[strained cells' stresses (r²SCAN+rVV10)] Ba3CeTe7 (Imm2), temperature: 600, bands: hse06, carriers: holes, doping: 19: longitudinal modulus used as AMSET input = 52 GPa
[DFT-r2SCAN] PtBe4Al (No. 187): shear elastic modulus = 84 GPa, tensile modulus = 213 GPa
[DFT-r2SCAN] BaY2ReIrH12 (No. 160): bulk modulus B0 = 59 GPa
[DFT (LDA)] Sc2WOs3 (P63/mmc): magnetic moment per atom = 0.00 μB per atom